DFT results

| crystal | system | functional | lowest optical phonon at the zone centre (negative if imaginary) [cm⁻¹] |
|---|---|---|---|
| L12 LiAl3 | sheared by +4.5% between the [001] and [110] axes | GGA-PBE | 199.4 |